We ran DFT (PBEsol) on NaGeSb in P3m1 and found that its lowest optical phonon frequency at Γ (imaginary shown as negative) is 85.76 cm⁻¹.

When LaAgAs in P6_3/mmc is calculated with optPBE-vdW, the lowest optical phonon frequency at Γ (imaginary shown as negative) is 38.02 cm⁻¹.

We ran r2SCAN meta-GGA on Na2MnSnCl6 in R3 (using the Na2MnSnBr6 cell parameters) and found that its lowest optical phonon frequency at Γ (imaginary shown as negative) is 39.05 cm⁻¹.

When InGaAlP3 in P3m1 is calculated with DFT (PBEsol), the lowest optical phonon frequency at Γ (imaginary shown as negative) is 56.61 cm⁻¹.

When Li2TiCrS4 in P2/m is calculated with MACE-MPA-0 (machine-learned potential), the lowest optical phonon frequency at Γ (imaginary shown as negative) is 61.01 cm⁻¹.

We ran r2SCAN meta-GGA on BaNa2Y in P4/mmm (on the lattice of BaCa2Y) and found that its lowest optical phonon frequency at Γ (imaginary shown as negative) is 40.10 cm⁻¹.

When YScGa2 in Amm2 is calculated with HSE06 hybrid DFT, the lowest optical phonon frequency at Γ (imaginary shown as negative) is 101.7 cm⁻¹.

When ordered Al0.5Ga0.5OCl in Pmm2 is calculated with r2SCAN+D3(BJ), the lowest optical phonon frequency at Γ (imaginary shown as negative) is 115.2 cm⁻¹.